Calculated properties

orthorhombic AgCNS, (001)-plane biaxial strain: -3%, cell clamped out of plane
functional: DFT (PBEsol)
strain energy: 5.060 meV per atom
average of the two in-plane principal stresses (tension taken as positive): -1.610 GPa

Ta2O5 (Cmmm, No. 65), under biaxial strain of +1.2% in the (100) plane
functional: SevenNet-0 (machine-learned potential)
strain energy: 5.791 meV per atom
average of the two in-plane principal stresses (tension taken as positive): 5.348 GPa

baddeleyite-type NbNO (P21/c, No. 14), under biaxial strain of +1% in the (010) plane
functional: DFT (PBEsol)
strain energy: 3.020 meV per atom
average of the two in-plane principal stresses (tension taken as positive): 4.540 GPa

B3NP2 (Imm2), -3% uniaxial strain along [010]
functional: DFT-LDA
strain energy: 13.69 meV per atom
applied uniaxial stress (σ > 0 for tension): -15.85 GPa

trirutile MgTa2O6, uniaxial [110] strain of +1.6%
functional: DFT (PBEsol)
strain energy: 3.141 meV per atom
applied uniaxial stress (σ > 0 for tension): 5.459 GPa

Au (Fm-3m, No. 225), under biaxial strain of -3% in the (111) plane
functional: DFT (PBEsol)
remark: doubtful
strain energy: 21.00 meV per atom

Pb3O4 (Pbam, No. 55), uniaxial [010] strain of +1.5%
functional: DFT-LDA
strain energy: 1.118 meV per atom
applied uniaxial stress (σ > 0 for tension): 1.468 GPa

h-BN (P63/mmc, No. 194), under biaxial strain of +2.4% in the (0001) plane
functional: DFT-LDA
strain energy: 32.16 meV per atom
average of the two in-plane principal stresses (tension taken as positive): 24.96 GPa

HfZrRu2Sb2 (P-4m2, No. 115), uniaxial [110] strain of +1.2%
functional: MACE-MPA-0 (machine-learned potential)
strain energy: 1.685 meV per atom
applied uniaxial stress (σ > 0 for tension): 2.147 GPa

Sn3GeO8 (P-4m2, No. 115), under biaxial strain of -2% in the (110) plane
functional: rigid-ion Morse (force field)
strain energy: 8.284 meV per atom
average of the two in-plane principal stresses (tension taken as positive): -5.390 GPa

Li3MoO3F3 (R3, No. 146), under biaxial strain of -1% in the (0001) plane
functional: r2SCAN meta-GGA
strain energy: 0.976 meV per atom
average of the two in-plane principal stresses (tension taken as positive): -1.553 GPa

SbS2 (C2/m), +1% biaxial strain in the (001) plane, other dimensions held
functional: r²SCAN+D3(BJ)
strain energy: 1.442 meV per atom
average of the two in-plane principal stresses (tension taken as positive): 0.967 GPa

MoPtAl2 (P4/mmm), -3% biaxial strain in the (001) plane, other dimensions held
functional: PET-MAD-S 1.6 (machine-learned potential)
strain energy: 39.76 meV per atom
average of the two in-plane principal stresses (tension taken as positive): -15.72 GPa

YFI2 (P63/mmc, No. 194), (11-20)-plane biaxial strain: +3%, cell clamped out of plane
functional: r²SCAN+D3(BJ)
strain energy: 8.585 meV per atom
average of the two in-plane principal stresses (tension taken as positive): 1.446 GPa

SrLa2Hg3 (P4/mmm), +3% shear strain between [100] and [001]
functional: PET-MAD-S 1.6 (machine-learned potential)
strain energy: 1.997 meV per atom
shear stress component: 0.681 GPa

Cu2SiS3 (Cmc21, No. 36), (001)-plane biaxial strain: -3%, cell clamped out of plane
functional: DFT (PBEsol)
strain energy: 22.32 meV per atom
average of the two in-plane principal stresses (tension taken as positive): -7.427 GPa

zinc blende MgTe, [110] axis strained by +2%, remaining dimensions unchanged
functional: PET-OMAD-S (machine-learned potential)
strain energy: 2.285 meV per atom
applied uniaxial stress (σ > 0 for tension): 1.025 GPa

GaAlS2Se (Cm, No. 8), under biaxial strain of +0.5% in the (100) plane
functional: DFT-LDA
strain energy: 0.335 meV per atom
average of the two in-plane principal stresses (tension taken as positive): 0.490 GPa

MgCd2SeSTe (Cm), +2% biaxial strain in the (001) plane
functional: PET-OMat-S+D3(BJ) (machine-learned potential)
strain energy: 3.594 meV per atom
average of the two in-plane principal stresses (tension taken as positive): 1.016 GPa

HfSe3 (P21/m), -0.75% uniaxial strain along [010]
functional: rVV10
strain energy: 0.540 meV per atom
applied uniaxial stress (σ > 0 for tension): -0.877 GPa

δ-HfN, [111] axis strained by +1.6%, remaining dimensions unchanged
functional: CHGNet 0.3.0 (machine-learned potential)
strain energy: 2.393 meV per atom
applied uniaxial stress (σ > 0 for tension): 4.134 GPa

CrB-type YGe (Cmcm, No. 63), [100] axis strained by -3.6%, remaining dimensions unchanged
functional: DFT (PBEsol)
remark: doubtful
strain energy: 15.30 meV per atom

GaB4As3PSb (P1, No. 1), uniaxial [100] strain of -1.6%
functional: r2SCAN meta-GGA
strain energy: 2.487 meV per atom
applied uniaxial stress (σ > 0 for tension): -3.169 GPa

GaAl2N3 (Imm2), -2% biaxial strain in the (001) plane
functional: r2SCAN meta-GGA
strain energy: 8.408 meV per atom
average of the two in-plane principal stresses (tension taken as positive): -6.308 GPa